Simulation summary

| compound | symmetry | case | functional | remark | result |
|---|---|---|---|---|---|
| wurtzite GaN with Lu on 16.7% of the cation sites | - | (0001) film at +1% biaxial strain, one quasi-random Ga40Lu8N48 cell | LDA | not checked against measurements | longitudinal sound speed along c at open circuit 6.52 km/s |
| gaseous PtS2 | - | name: platinum disulfide | PBE0-D3(BJ)//ωB97X-D3(BJ) | not checked against measurements | vertical ionization energy 9.65 eV; vertical electron affinity 3.08 eV; adiabatic electron affinity 3.14 eV; anion vertical detachment energy 3.24 eV |
| loss of one H atom from adsorbed CH3CH2OH to the Ir(111) surface, leaving CH2CH2OH* and H*, at a fluorine precoverage of 11.6 atoms per nm² | - | 1.03 nm² cell | RPBE//rev-vdW-DF2 | any barrier to entering the layer is left out | energy of the transition state relative to the gas-phase reactant -0.08 eV |
| 7 at.% F-doped silica glass (SiOF) modeled as Si36F8O68 | - | reaction Si-F + HCl → Si-Cl + HF of one molecule with one Si-F bond, at one 1.58 Å bond picked for a low transition state, with the attacked Si bonded to F at 1.58, O at 1.61, O at 1.61 and O at 1.61 Å, and the leaving F to 1 Si, with the molecule beside it, before it reacts | r2SCAN+rVV10 | the glass is a bond-switching model | distance from the attacked Si to the leaving F 1.58 Å; distance from the attacked Si to the molecule's Cl 3.58 Å; distance from the molecule's Cl to the transferred H 1.29 Å; distance from the leaving F to the transferred H 2.71 Å |
| the reaction C2H5* → C2H4* + H* on Ru(0001) | - | - | rev-vdW-DF2 | - | C-H distance in the transition state (breaking bond) 1.49 Å; magnitude of the transition state's imaginary frequency (rigid slab) 889 cm-1; net Bader charge on the adsorbate in the transition state -0.25 e; zero-point correction to the forward barrier -0.14 eV |
| Mo2C | Pbcn | Ru migration by the vacancy mechanism, on Mo's site, paired with a vacancy of Mo, axes a < c < b | PBEsol on r2SCAN geometries | not checked against measurements; a lower path may be missing; activation energies built on it missed their lab check | migration barrier (along [001]) 2.85 eV; upper bound on the migration barrier (within the (010) plane) 2.97 eV; upper bound on the migration barrier (in all three dimensions) 2.97 eV; top of the highest hop in which the guest moves (above the lowest guest-vacancy pair) 2.85 eV |
| low-density amorphous InGaZnO4 (4.75 g/cm³) | - | Ga atom (bonded to 4 O at 1.81 to 1.91 Å) (the lower in coupling of 2 such), defect-free, quenched sample 2 | LAK on r2SCAN geometries | such values missed their lab check; a learned potential made the glass | quadrupole coupling C_Q of ⁷¹Ga -13.7 MHz |
| a-SiO2 (4.1 OH/nm²) | - | reaction O-H* + Hf(OtBu)4 → O-Hf(OtBu)3* + tBuOH (Hf(OtBu)4 = tetrakis(tert-butoxo)hafnium) at a full inhibitor layer of trimethoxy(propyl)silane (bound by Si(nPr)(OMe)3 + H* → SiC5H13O2* + CH4O; 2.8 per nm²), 1.45 nm² cell, gas at 10 Pa | transition-state theory on rev-vdW-DF2//r2SCAN+rVV10 | not checked against measurements; from a constrained structure, not a true saddle; one patch of a glass that a learned potential made; the slab has a lower form; with estimated vibrations | Arrhenius activation energy of the reaction from the adsorbed state (250 °C) 5.05 eV; log10 of the rate constant of the reaction from the adsorbed state in s⁻¹ (250 °C) -39.9; log10 of the reaction probability per collision (250 °C) -54.3 |
| amorphous Ga2O3 (a-Ga2O3) | - | H atom (neighbours Ga at 1.56 Å (which has 3 O), Ga at 1.92 Å (4 O); nearest O at 2.20 and 2.56 Å) at an O vacancy holding two H (charge +2; as one H on metal and a hydroxyl; the missing O was bonded to 4 Ga; nearest metals Ga at 1.8 Å, Ga at 2.1 Å, Ga at 2.2 Å, Ga at 2.4 Å and Ga at 3.3 Å) | r2SCAN | such values missed their lab check, which had only other elements; a learned potential made the glass | quadrupole coupling C_Q of ²H 0.083 MHz; field-gradient asymmetry η 0.33 |
| gaseous BMe2(NMe2) | - | name: (dimethylamino)dimethylborane | ωB97M-V//ωB97X-D3(BJ) | - | vertical ionization energy 8.98 eV |
| amorphous In-Ga-Zn oxide (In:Ga:Zn = 10:1:1) | - | O atom (bonded to 3 In; 3.94 Å from the defect) at interstitial H (charge -1; as H on metal; nearest metals In at 1.9 Å, In at 2.2 Å, In at 2.6 Å, In at 3.2 Å and In at 3.3 Å) | LAK on r2SCAN geometries | such values missed their lab check; a learned potential made the glass; usually not the lowest form at this charge | quadrupole coupling C_Q of ¹⁷O 4.49 MHz |
| GaN (wurtzite), Sc content 16.7% of all cation sites, Sc in alternate (0001) layers only | - | stress-free, Ga40Sc8N48 cell | r2SCAN | not checked against measurements | longitudinal sound speed along c at open circuit 7.69 km/s |
| the reaction CH3CH* → CH3* + CH* on Si-terminated NbSi2(10-12) | - | - | harmonic transition-state theory on rev-vdW-DF2 | this method missed its lab check on barriers | log10 of the forward rate constant in s⁻¹ (200 °C) -5.3; log10 of the forward rate constant in s⁻¹ (300 °C) -2.1; log10 of the forward rate constant in s⁻¹ (400 °C) 0.2; log10 of the backward rate constant in s⁻¹ (300 °C, per site at unit coverages) -6.5 |
| the gas-phase reaction Si(NMe2)3(NEtMe) → SiH(NMe2)3 + MeN=CHMe | - | - | PBE0-D3(BJ) | - | magnitude of the transition state's imaginary frequency 543 cm-1; C-H distance in the transition state (breaking bond) 1.925 Å; Si-N distance in the transition state (breaking bond) 1.916 Å; Si-H distance in the transition state (forming bond) 1.677 Å |
| bare Ge(100), with buckled dimers (p(2×2)) | - | PCl3 adsorbed, 1.28 nm² cell | r2SCAN+rVV10 | - | change in the cell's dipole moment on adsorption (positive if its positive end points outward) 0.27 e Å; zero-point correction to the adsorption energy 0.03 eV; harmonic entropy of adsorption (250 °C, 1 bar) -165 J/(mol K) |
| gaseous PH3 | - | name: phosphine | r2SCAN-D4//ωB97X-D3(BJ) | not checked against measurements | adiabatic ionization energy 9.68 eV |